r2SCAN gives interstitially incorporated C close to where the SiO$_2$ film meets the 4H-SiC(11-20) substrate (0.9 Å into the 4H-SiC from interface 1, bonded to 1 C + 2 Si at charge +2, bonded to 1 C + 3 Si at charge -2, Fermi level at the VBM of 4H-SiC, against graphite) (remark: one site in one model; a lower state of another sort isn't counted; not checked against measurements) a defect formation energy in charge state -1 of 6.26 eV.

a collision-limit estimate on ωB97M-V//PBE0-D3(BJ) with Lindemann falloff gives the gas-phase reaction CH3C(CH3)NC(CH3)O → CH3C(CH3)N + CH3CO (remark: not checked against measurements) a decadic logarithm of the maximum rate coefficient in s⁻¹ at 300 °C in 100 Pa of N$_2$ of -9.9.

r2SCAN + SOC gives Au2InGa2 in P63/mmc (remark: not checked against measurements) an A$_{FS}$ (sum of spin-up and spin-down) of 23.8 Å⁻², a mean Fermi velocity v$_F$ of 10.3 ×10⁵ m/s and a g(E$_F$), electronic density of states per atom at the Fermi level of 0.320 states/(eV atom).

CCSD(T)//ωB97X-D3(BJ) gives the I⁻ + TaO$_2$⁺ ion-pair channel of gas-phase TaO$_2$I under electron impact (remark: not checked against measurements) a thermochemical threshold at 0 K of 8.76 eV.

RPBE on rescaled r2SCAN geometries predicts that Nb in Im-3m, No. 229 (remark: not checked against measurements) has an area-normalised bulk conductance in the ballistic limit ([110] direction, 300 K) of 1.83 ×10¹⁵ S/m².

r2SCAN+rVV10 gives copper cluster (n = 5) on a bare TaC(100) substrate (lowest-lying isomer found, unreacted with the support) (remark: this method missed its lab check) an energy gain per atom on clustering of isolated adatoms (positive if clustering is favourable) of 0.84 eV, an E$_{detach}$ (one atom to an isolated adatom) of 1.16 eV, an E$_f$/atom, referenced to the bulk metal of 0.74 eV, an E$_{bind}$ per atom, free-atom reference (positive = stable) of 3.39 eV and a dissociation energy into adsorbed 3-atom and 2-atom clusters of 1.01 eV.

RPBE on rescaled r2SCAN geometries gives a free-standing 1.55 nm thick (111) film of NiSi2 in Fm-3m (15 atomic layers, both faces Si-terminated and cut 0.78 Å above the next Ni layer) (remark: this method missed its lab check on elements' work functions) a work function of 4.54 eV.

r2SCAN+rVV10 predicts that the etch step *CuI + *I → CuI2(g) (the Cu is an adatom, and takes I from the terrace) on Cu(100) with a terrace I density of 3.9 per nm² (1.01 nm² supercell) has a r(Cu-I) at the TS, bond formed of 3.20 Å, a Cu–I separation at the saddle point (shortest of 3 bonds broken in the reaction) of 2.61 Å, a length of the longest of 3 scissile Cu-I bonds in the transition-state geometry of 3.19 Å and a ν$_{imag}$ of the transition state (lower bound) of 26 1/cm.

PBEsol on r2SCAN geometries predicts that the point defect Mo$_{Ru}$ in Ru in P6$_3$/mmc, No. 194 (remark: not checked against measurements) has a Mo defect formation energy (reference: elemental bulk Mo) of -0.26 eV.

PBEsol on rescaled r2SCAN geometries gives the bound F–vacancy pair, with the vacancy on the Si site, in Mo$_3$Si in Pm-3n, No. 223 (F coordination: 5 Mo, incl. E$_f$(V_Si) vs. elemental Si, F source: F$_2$ gas) (remark: not checked against measurements) a solution energy E$_{sol}$ excluding zero-point energy of 2.85 eV and a heat of solution with the ZPE correction calculated in r2SCAN of 2.87 eV.

HSE06-D3(BJ)//r2SCAN+rVV10 gives the reaction H* + H* → H2(g) (recombinative desorption) at two neighbouring atoms of a step's edge (C-H and C-H) on H-terminated 4H-SiC(0001) with bilayer steps (2.62 nm² supercell) (remark: not checked against measurements) a reaction energy including product desorption of 4.44 eV.

HSE06 on r2SCAN geometries predicts that an In atom (bonded to 6 O at 2.09 to 2.37 Å) in amorphous 10:1:1 indium-gallium-zinc oxide (quenched, defect-free, sample ID 1) (remark: such values missed their lab check, which had only other elements; a learned potential made the glass) has a ¹¹⁵In C_Q of -228 MHz.

r2SCAN predicts that the point defect Pt$_{Si}$ in VSi$_2$ in P6$_2$22, No. 180 has a defect relaxation volume (243-site supercell) of 6.5 Å^3, a distance from the point-defect atom to the closest silicon atom of 2.46 Å and a QTAIM charge of the Pt defect atom of -1.53 e.

r2SCAN gives N_O in low-density a-InGaZnO$_4$ (5.53 g/cm³) (charge 0, with N bonded to In at 2.15 Å, In at 2.16 Å, In at 2.21 Å, In at 2.62 Å) (remark: a learned potential made the glass) a net atomic charge of that N from Bader analysis of -1.15 e.

r2SCAN+rVV10 gives atomic N adsorbed on β-Si3N4(0001) with 6.0 F and 6.0 NH per nm² (at an adsorbate coverage of 0.67 per square nanometre) (remark: a bond of the surface opens) a shortest bond length between an N atom of the adsorbate and an Si atom of the surface of 1.70 Å and a d(N_ads–N_surf), shortest of 1.34 Å.

r2SCAN with HSE06 band edges gives the point defect Mo$_{Ga}$ in GaP (remark: such peaks were too low in GaN) a luminescence band maximum for radiative capture of an electron by the defect with charge +1 of 1.15 eV.

r2SCAN+rVV10 predicts that the reaction Si-O + HCl → Si-Cl + H-O of one molecule with one Si-O bond in OSG network (SiCOH) of composition Si$_{22}$C$_{22}$O$_{33}$H$_{66}$ with as many CH3 groups as silicon atoms (attack at the Si of one SiO3C1 unit, 1.63 Å bond taken as typical, leaving O shared by 2 Si with a bridging angle of 133°) (remark: barely checked against measurements; the glass is a bond-switching model; probably about 0.2 eV too low, to judge by coupled cluster on molecules) has a barrier height ΔE‡ relative to the infinitely separated molecule and glass of 1.21 eV and a barrier to reaction from the molecule's energetically most favourable state beside the bond of 1.26 eV.

LAK + Boltzmann transport with a constant mean free path gives Ru$_2$SrGe$_2$ in I4/mmm, No. 139 (r2SCAN-optimized geometry) (remark: not checked against measurements) a three-axis average of the transverse orbital MR at a field-mean free path product of 100 T nm of 1.0 %, a three-axis average of the transverse orbital MR at a field-mean free path product of 1000 T nm of 35 %, a longitudinal orbital MR ratio [ρ(B) − ρ(0)]/ρ(0) at Bℓ = 100 T nm, three-axis mean of 0.14 % and a longitudinal orbital MR ratio [ρ(B) − ρ(0)]/ρ(0) at Bℓ = 1000 T nm, three-axis mean of 4.1 %.

HSE06-D3(BJ)//r2SCAN+rVV10 gives the reaction O-H* + MoOCl4 → O-MoOCl3* + HCl at a full inhibitor layer of acetic acid (bound by AcOH + OH* → C2H3O2* + H2O; 3.4 per nm²) on a-SiO$_2$ (4.1 OH/nm²) (surface cell area 1.45 nm²) (remark: not checked against measurements; an unconfirmed saddle; one patch of a glass that a learned potential made; the slab has a lower form) a transition-state energy referenced to the reactants at infinite separation of 1.62 eV, an activation barrier relative to the adsorbed state of 2.66 eV and a ΔE$_{TS}$ = E$_{TS}$(with inhibitor) − E$_{TS}$(without inhibitor), best site on each surface of 2.03 eV.

r2SCAN gives an O atom (neighbours Zn at 1.90 Å (which has 4 O), Zn at 1.94 Å (3 O), Zn at 2.01 Å (4 O), Zn at 2.06 Å (3 O); 2.82 Å from the defect) at an O vacancy (charge 0; the missing O was bonded to 4 Zn; nearest metals Zn at 1.5 Å, Zn at 1.7 Å, Zn at 2.0 Å, Zn at 2.1 Å and Zn at 2.8 Å) in amorphous Ga-Zn oxide (Ga:Zn = 1:5) (remark: not checked against measurements; a learned potential made the glass; with the core hole its sign may differ) an O 1s BE shift (initial state only) vs. mean O BE of the defect-free film of 0.04 eV and an O 1s BE shift (initial state only, same atom, defective minus pristine) of 0.23 eV.

HSE06 predicts that the In$_{Si}$–Si$_{i}$ center in Si (energetically preferred configuration in each charge state) has a (+1/0) level relative to the valence band maximum of 1.10 eV, a pressure coefficient of the (+1/0) transition level relative to the valence band maximum of -6 meV/GPa and a pressure coefficient of E$_C$ − ε(+1/0) of -12 meV/GPa.

PBEsol (partly with r2SCAN force constants) + T-matrix and Boltzmann transport predicts that the point defect B$_{i}$ in AlN (q = +1, w/o free-carrier scattering, directional avg.) (remark: the same calculation in r2SCAN missed its lab check on dopants that give free carriers; the defect's scattering is probably a little low) has a κ$_L$ at room temperature with 1 × 10¹⁷ defects/cm³ of 312 W/(m K), a 300 K lattice thermal conductivity at a defect density of 1E18 cm-3 of 305 W/(m K), a lattice thermal conductivity κ$_l$ (300 K, 1e19 defects/cm³) of 259 W/(m K), a lattice thermal conductivity at room temperature for a defect concentration of 1 × 10²⁰ cm⁻³ of 142 W/(m K) and a lattice thermal conductivity κ$_L$ (300 K, 1e21 defects/cm³) of 52.3 W/(m K).

PBEsol gives the point defect V$_{Al}$ in AlSc in Pm-3m, No. 221 (remark: the same calculation in r2SCAN missed its lab check on diffusion in compounds) a migration energy of 1.99 eV and an activation enthalpy of diffusion, ΔH$_f$ + ΔH$_m$, at stoichiometry and 300 °C of 3.08 eV.

B2GP-PLYP-D3(BJ)//ωB97X-D3(BJ) predicts that the SiH$_2$⁺ + CO + 2e⁻ channel in electron ionization of gas-phase SiH$_2$(CO) (remark: not checked against measurements) has a thermochemical threshold at 0 K of 9.95 eV.